First-principles data

Task: estimate the NEVPT2 result for MgSO4 (anhydrous magnesium sulfate) (Pnma, No. 62).
Answer: Ni²⁺ ³A_2 → ³T_2 transition energy 0.75 eV, Ni²⁺ ³T_1(F) absorption band energy 1.37 eV and Ni²⁺ ³A_2 → ³T_1(P) transition energy 3.07 eV

Task: estimate the NEVPT2 result for CdZrO3 (cadmium zirconate) (R-3, No. 148).
Answer: Ni²⁺ ³A_2 → ³T_2 transition energy 0.71 eV, Ni²⁺ ³T_1(F) absorption band energy 1.24 eV and Ni²⁺ ³A_2 → ³T_1(P) transition energy 2.94 eV

Q: What does NEVPT2 give for Ra2ZnTeO6 (P63mc)?
A: The Ni²⁺ ³A_2 → ³T_2 transition energy is 0.98 eV, the Ni²⁺ ³T_1(F) absorption band energy is 1.66 eV and the Ni²⁺ ³A_2 → ³T_1(P) transition energy is 3.27 eV.

Task: estimate the NEVPT2 result for Mg4O18Si7 (Cccm, No. 66).
Answer: Ni²⁺ ³A_2 → ³T_2 transition energy 0.93 eV, Ni²⁺ ³T_1(F) absorption band energy 1.61 eV and Ni²⁺ ³A_2 → ³T_1(P) transition energy 3.23 eV

Q: What does NEVPT2 give for CdHfO3 (cadmium hafnate) (R-3, No. 148) (ion: Ni2+, site: Cd)?
A: The Ni²⁺ ³A_2 → ³T_2 transition energy is 0.69 eV, the Ni²⁺ ³T_1(F) absorption band energy is 1.20 eV and the Ni²⁺ ³A_2 → ³T_1(P) transition energy is 2.92 eV.